Calculated properties

Q: What does rev-vdW-DF2 on r2SCAN+rVV10 geometries give for the reaction Si-F + H2S → Si-SH + HF of one molecule with one Si-F bond in FSG (SiOF) with 7 at.% F (modeled as Si36F8O68) (reaction at the bond whose TS lies lowest of those examined) (remark: barely checked against measurements; the glass is a bond-switching model; probably about 0.2 eV too low, to judge by coupled cluster on molecules)?
A: The activation barrier ΔE‡ referenced to the molecule's most stable precursor state at the bond is 1.67 eV.

Task: estimate the r²SCAN result for layered hexagonal GaN co-doped with 8.33 cat% Be and 8.33 cat% Zr, held flat (σ = 0, single SQS configuration, Ga40Be4Zr4N48) (remark: not checked against measurements).
Answer: lattice constant a 3.297 Å and lattice constant c 4.811 Å

Task: estimate the ωB97M-V/SMD//B3LYP-D4 result for Si(CH3)(OH)2–OSiH3 + H3PO4 (aqueous Si–O cleavage, low-k organosilicate cluster model) (1 further explicit water, etchant at 1 mol/L, associative path) (remark: this method missed its lab check).
Answer: electronic energy of the reactant complex relative to the isolated reactants -50.3 kJ mol⁻¹, electronic energy change from the isolated reactants to the first TS (silicon–oxygen bond formation and hydrogen transfer) 33.4 kJ mol⁻¹, E_elec rel. to isolated reactants (INT, adduct) -0.3 kJ mol⁻¹, TS2 electronic energy (Si-O bond breaks, vs. free reactants) 1.7 kJ mol⁻¹ and electronic energy of the exit-channel complex relative to the separated-reactant asymptote -42.5 kJ mol⁻¹

Q: What does r²SCAN give for an O atom (neighbours Ga at 1.91 Å (which has 4 O), Ga at 1.96 Å (5 O), In at 2.15 Å (4 O); 5.92 Å from the defect) at an O vacancy holding one H (charge 0; as H on metal; the missing O was bonded to 3 Ga; nearest metals Ga at 1.6 Å, Ga at 2.2 Å, Ga at 2.6 Å, Ga at 2.8 Å and Ga at 3.1 Å) in amorphous In-Ga oxide (In:Ga = 1:2) (remark: a learned potential made the glass; this form is never the stable one in HSE06)?
A: The s-projected atomic spin population (PAW sphere) is 0.006 electrons and the p-orbital spin population in the atom's PAW sphere is 0.068 electrons.

Task: estimate the B3LYP-D4/C-PCM result for aqueous-phase scission of the aluminum–oxygen bond in AlCl2(H2O)-OAl(OH)2(H2O) (a molecular model for Al2O3) by the F⁻ ion (3 additional explicit water molecules, 1 M etchant, pathway in which the metal first binds the incoming group) (remark: this method missed its lab check; the metal has fewer neighbors than in many solids, so may react far more easily than its film; the metal may hold too few waters; ωB97M-V's barriers on metals are below measured ones; forms with a further bridge, which can be much lower, were left out).
Answer: rise in G at 25 °C evaluated between the same two points as the ωB97M-V barrier 37.1 kJ mol⁻¹

Task: estimate the rev-vdW-DF2//r2SCAN+rVV10 result for acetylacetone (enol) adsorbed on amorphous Ta2O5 with 4.7 OH per nm² (coverage 0.79 per nm², intact) (remark: not checked against measurements; one small patch, and a learned potential made the glass; the surface is metastable, as it has a lower form).
Answer: adsorption energy, negative when adsorption is favourable -1.17 eV

Q: What does DFT-LDA give for wurtzite Al0.75Sc0.25N with Ca on 4.17% of the cation sites and O on 4.17% of the anion sites (stress-free, one quasi-random Al34Sc12Ca2N46O2 cell, lowest unconstrained path found for polarization reversal in 48 formula units) (remark: not checked against measurements)?
A: The ferroelectric switching barrier is 67.3 meV per formula unit.

Task: estimate the ωB97M-V/C-PCM//B3LYP-D4 result for the aq. reaction producing H2SO4 + SiF2(OH)(OCH2SiH3) from S(O)2(OH)(OOH) + SiF2(OH)(CH2SiH3) (purely implicit solvation in pure water, undissociated molecules at 1 M) (remark: checked against only a few measurements).
Answer: G(products) − G(reactants) at 25 °C -319.6 kJ mol⁻¹

Q: What does HSE give for interstitial N in GaAlSb2 [P-4m2] (an ordered alloy) (remark: a lower state may be missing; this method missed its lab check)?
A: The highest stable charge state is 0.00 e and the lowest stable defect charge state is -1 e.

Q: What does transition-state theory on r2SCAN+rVV10 give for a single germanium atom on the (100) face of aluminum (remark: this method missed its lab check on barriers)?
A: The k_hop per path along the easiest direction (T = 25 °C) is 0.0058 s⁻¹, the k_hop per path along the easiest direction (T = 100 °C) is 5.2 s⁻¹, the k_hop per path along the easiest direction (T = 250 °C) is 12000 s⁻¹ and the k_hop per path along the easiest direction (T = 400 °C) is 900000 s⁻¹.

Task: estimate the G0W0@ωB97X-D3(BJ)//ωB97X-D3(BJ) result for gaseous RuClBr2 (name: dibromochlororuthenium) (remark: not checked against measurements).
Answer: ionisation energy of occupied level 19, counted from the highest, degenerate levels grouped 14.4 eV, ionisation energy of occupied level 20, counted from the highest, degenerate levels grouped 14.6 eV, ionisation energy of occupied level 21, counted from the highest, degenerate levels grouped 24.3 eV, ionisation energy of occupied level 22, counted from the highest, degenerate levels grouped 24.6 eV and ionisation energy of occupied level 23, counted from the highest, degenerate levels grouped 25.0 eV

Q: What does DLPNO-CCSD(T)/CBS//B3LYP-D4 plus ωB97M-V/SMD solvation give for the aqueous cleavage of the Si-Ge bond of SiH3-GeH3 (a cluster model of SiGe) by HF with H3O⁺ (3 further explicit waters, etchant at 1 mol/L, its parts already together, direct path with no adduct) (remark: this method missed its lab check)?
A: The free energy of the pre-reaction complex with respect to the isolated reactants at 25 °C is 32.3 kJ mol⁻¹, the free energy of activation for Si–F bond formation with Si–Ge bond cleavage and 3 hydrogen transfers at 25 °C, measured from the isolated reactants is 127.3 kJ mol⁻¹ and the ΔGPC relative to isolated reactants (T = 25 °C) is -54.8 kJ mol⁻¹.

Task: estimate the transition-state theory on HSE06-D3(BJ)//r2SCAN+rVV10 result for the reaction O-Al(iBu)2* → O-AlH(iBu)* + Me2C=CH2 (β-hydride elimination; following O-H* + Al(iBu)3 → O-Al(iBu)2* + isobutane; the grafted Al is bonded to one O and one OH of the surface) on hydroxylated α-cristobalite SiO2(101) (single silanols, 4.9 OH/nm²) (simulation box cross-sectional area: 1.63 nm2) (remark: not checked against measurements; a higher saddle may lie on the way; the products lie above the transition state).
Answer: decadic logarithm of the unimolecular rate constant in s⁻¹ for barrier crossing at 100 °C -9.1, decadic logarithm of the unimolecular rate constant in s⁻¹ for barrier crossing at 200 °C -4.3, decadic logarithm of the unimolecular rate constant in s⁻¹ for barrier crossing at 300 °C -1.2 and decadic logarithm of the unimolecular rate constant in s⁻¹ for barrier crossing at 400 °C 1.1

Q: What does r2SCAN ΔSCF on r2SCAN+rVV10 geometries give for a Cl atom (in ClH2Si; bonded to Si) of the adsorbed product of the step SiH2Cl2 → SiH2Cl* + Cl* on bare Cu(110) (coverage 0.93 per nm²) (remark: its lab check passed, but had no case like this; the product may have lower forms)?
A: The Cl 2p3/2 core-level binding energy relative to EF (calibrated against one experimental peak) is 198.99 eV.

Q: What does HSE06 on r2SCAN geometries give for an In atom (bonded to 5 O; 3.92 Å from the defect) at an O vacancy holding two H (charge 0; as two H on metals; the missing O was bonded to 3 In and 1 Zn; nearest metals In at 2.1 Å, In at 2.1 Å, Zn at 2.3 Å, In at 2.5 Å and Zn at 2.9 Å) in amorphous In-Ga-Zn oxide (In:Ga:Zn = 3:1:1) (remark: such values missed their lab check, which had only other elements; a learned potential made the glass)?
A: The ¹¹⁵In NQCC (C_Q) is 420 MHz.

Q: What does r2SCAN+rVV10 give for a C atom (bonded to H, C and N, and to Ta of the surface; one of 2 alike) of intact adsorbed pyrrole on bare cubic TaN(100), distorted (coverage 0.65 per nm²) (remark: the thin slab distorts; the surface is metastable, as it has a lower form)?
A: The C-H bond distance is 1.10 Å, the bond distance R(C–C) is 1.48 Å, the C-N bond distance is 1.55 Å, the adsorbate–surface C–Ta bond length is 2.29 Å and the perpendicular height above the outermost heavy atom of the adsorbate-free substrate is 1.5 Å.

Q: What does rev-vdW-DF2 with HSE06 band edges give for silicon at the gallium position in cubic ordered Ga0.25Al0.75P [P-43m] (ordered compound, μi set to the pure elements) (remark: not checked against measurements)?
A: The formation energy with the Fermi level at midgap is 0.55 eV and the thermodynamically stable charge state at EF = E_VBM + Eg/2 is 1 e.

Task: estimate the HSE06-D3(BJ)//r2SCAN+rVV10 result for the etch step (*Si)2SiI2 + I2(g) → (*Si)SiI3 + *SiI (I2 breaking the Si-Si back bond; once the site has reacted with 1 HI) on H-terminated Si(111) (one H per surface Si atom) (simulation box with 1.15 nm² in-plane area) (remark: not checked against measurements; a ligand bridges two atoms, which the equation doesn't show; other bonds change too).
Answer: energy change on forming the product from the separated reactants 1.15 eV

Task: estimate the LAK on r2SCAN geometries result for AlP (F-43m) with Cd replacing 1.56% of the Al atoms (3.8×10²⁰ cm⁻³) (periodic neutral impurities, r2SCAN lattice of the undoped host, spin-orbit coupling neglected) (remark: not checked against measurements; its carriers are neither clearly free nor bound; the valence band edge is ill-defined).
Answer: computed center of gravity of the minority-spin in-gap impurity band relative to the valence-band maximum 0.09 eV, computed bottom of the dopant-induced minority-spin band in the bandgap, referenced to the top of the valence band 0.00 eV, computed minority-spin in-gap impurity band maximum above the valence band edge 0.18 eV, minority-spin in-gap impurity band filling 66 %, percentage cadmium character of the dopant-induced in-gap band in the minority spin channel 9 % and total projected weight on Cd's neighbors of the in-gap impurity states in the minority spin channel 35 %

Task: estimate the ωB97M-V/SMD//B3LYP-D4 result for the reaction intermediate for oxidation of the Si-Ge bond in Si(GeH3)(OH)2-GeH3 (SiGe cluster) by aqueous H2O2 (1 further explicit water, etchant at 1 mol/L, multistep oxidation; at this point: adduct).
Answer: Wiberg bond index of the Si–Ge bond to the leaving group 0.77, partial charge on the central Si from IAO population analysis 1.21 e and IAO atomic charge on the departing Ge atom 0.09 e

Task: estimate the HSE06 on r2SCAN geometries result for an O atom (bonded to 2 Ga and 1 Zn; 3.65 Å from the defect) at interstitial H (charge -1; as H on metal; nearest metals Ga at 1.6 Å, Zn at 1.9 Å, Ga at 3.0 Å, Ga at 3.3 Å and Ga at 3.6 Å) in gallium zinc oxide (amorphous, 2 Ga per 1 Zn) (remark: such values missed their lab check; a learned potential made the glass; usually not the lowest form at this charge; includes a lasting rearrangement of the glass; the sign means little, as η is near 1).
Answer: C_Q(¹⁷O) -4.64 MHz

Task: estimate the dielectric-dependent range-separated hybrid r2SCAN result for Pt at the P site of monolayer black phosphorus (free-standing) (remark: the same atoms are lower as another defect; such values missed their lab check).
Answer: trap level Et − Ev (+/0) 0.23 eV, trap depth Ec − Et (+/0) 1.92 eV, absolute (+1/0) transition level (vacuum level = 0) -5.53 eV, trap level Et − Ev (0/-) 1.19 eV, trap depth Ec − Et (0/-) 0.96 eV and absolute (0/-1) transition level (vacuum level = 0) -4.57 eV

Task: estimate the r2SCAN+rVV10 result for H/Ag(111) with 4.6 H atoms nm⁻² adsorbed on the originally clean surface (periodic surface cell, 0.86 nm² in area).
Answer: average Bader charge, before surface modification, on surface Ag atoms that receive 1 added H -0.02 e, mean net atomic charge (Bader) after modification, surface Ag with 1 added H neighbours 0.06 e, ⟨d(Ag–Ag)⟩ of the intact back bonds before modification for surface Ag bonded to 1 of the added H atoms 2.881 Å and mean Ag–Ag back-bond length after modification, intact back bonds of surface Ag bonded to 1 added H 2.887 Å

Task: estimate the rev-vdW-DF2 result for an ordered monolayer of the phosphonic acid C10H6F17O3P (R-PO(OH)2 → RPO3H* + H*, R = 1H,1H,2H,2H-perfluorodecyl, H* on a surface anion) on unpassivated (10-10) face of wurtzite ZnO (packing density 1.99 molecules/nm², 1 per supercell) (remark: this kind of calculation missed its lab check; such changes were mostly too negative).
Answer: work function shift relative to the uncoated surface, from the vacuum potential step in the absence of band bending 0.47 eV

Task: estimate the RPBE ΔSCF on r2SCAN+rVV10 geometries result for a surface Ir atom (bonded to 9 Ir, and to N of the adsorbate; 0.1 Å above the adsorbate-free surface's top heavy atom) beside intact adsorbed HNEt2 on bare Ir(111) slab (surface coverage 0.98 nm⁻²) (remark: its lab check passed, but had no case like this).
Answer: Ir 4f7/2 core-level binding energy relative to EF (calibrated against one experimental peak) 60.65 eV and ΔEB(Ir 4f7/2) relative to the substrate line -0.15 eV

Task: estimate the r2SCAN ΔSCF result for an added F atom (bonded to 5 Ti at 2.06 to 2.52 Å; 1.6 Å into the electrode from the electrode's outer plane that the polarization points towards) at interstitial F (1.6 Å into the electrode from the electrode's outer plane that the polarization points towards) in a stack of TiN(111)/Hf0.5Zr0.5O2 (orthorhombic)/TiN(111) + 5.6 O/nm² (remark: atoms' shifts narrowly missed their lab check; one small model of the interface; the oxide has a head-to-head domain wall; includes a wider rearrangement of the stack; atoms move off their sites; the defect has rebonded away from its first site).
Answer: Fermi-level-referenced F 1s binding energy (calibrated with one measured line) 686.22 eV

Q: What does DD-r2SCAN + one-dimensional multiphonon theory with HSE06 coupling give for a vacancy of Ti in rutile TiO2 [P42/mnm] (net spin 2 μB at charge 0 and 1 μB at charge -1) (remark: one charge is never the lowest (negative U); one vibration describes it poorly; depends on the cell's size; from an extrapolated curve; other routes probably dominate; such values missed their lab check badly, and real capture can be far faster)?
A: The direct non-radiative multiphonon capture cross-section for electrons at 300 K, defect initially in charge state 0 is 1.5e-18 cm².

Task: estimate the rev-vdW-DF2 result for Si/Ti-terminated Ti5Si3(0001) with S at the transition state for inward diffusion (2.1 S/nm², most stable surface site ↔ most stable subsurface site within the top 2.15 Å).
Answer: height of the sulfur atom over the uppermost atoms of the pristine surface 0.10 Å, S–Ti NN distance 2.15 Å, S–Si NN distance 2.51 Å and partial charge on S from Bader analysis -1.22 e

Q: What does HSE06 on r2SCAN geometries give for an O atom (bonded to 4 In; 2.54 Å from the defect) at an O vacancy holding one H (charge -1; as H on metal; the missing O was bonded to 3 In; nearest metals In at 1.7 Å, In at 1.9 Å, In at 2.2 Å, In at 3.3 Å and In at 3.7 Å) in indium zinc oxide (amorphous, 2 In per 1 Zn) (remark: such values missed their lab check; a learned potential made the glass; it may ionize in a larger cell; metals trap two of the electrons, and in HSE06 such forms are almost never as stable as charge +1)?
A: The C_Q(¹⁷O) is 1.77 MHz.

Q: What does r2SCAN+rVV10 give for the band of the C-H stretch of CH3 bonded to Mo and Si (the 2nd highest in wavenumber of 3 such; one mode per cell) at the reacting site before the step F* + SiMe3* → SiMe3F (earlier: SiMe3F dissociates at its bond to F) on bare molybdenum (110) substrate (computational cell 1.1 nm² in area) (remark: such values missed their lab check in r2SCAN+rVV10)?
A: The harmonic vibrational frequency is 2672 cm-1, the anharmonic wavenumber estimated from a Morse potential is 2541 cm-1 and the harmonic freq. (deuterated, H → D) is 1950 cm-1.

Task: estimate the PBEsol ΔSCF on r2SCAN geometries result for a pair made of aluminum at the gallium position and cadmium at the gallium position in GaN (charge -1, atom: Al with 4 N at 1.84 to 1.91 Å, part of the defect) (remark: such values missed their lab check, which had only other elements).
Answer: Al 2p core-level shift with respect to Al_Ga in the 0 charge state -0.55 eV

Task: estimate the r2SCAN+rVV10 result for the reaction Si-Si + H2S → Si-SH + H-Si of one molecule with one Si-Si bond in hydrogenated amorphous silicon, with 10% H (modelled as H12Si108) (at one 2.45 Å bond picked for a low product, with the attacked Si bonded to 1 H and 3 Si, and the leaving Si to 4 Si at angles of 109°, 119° and 122° to the bond) (remark: barely checked against measurements; a learned potential made the glass; other bonds change too; some cells of the glass have a lower form; probably about 0.2 eV too low, to judge by coupled cluster on molecules).
Answer: energy of the activated complex relative to the free gas and the bare glass 1.19 eV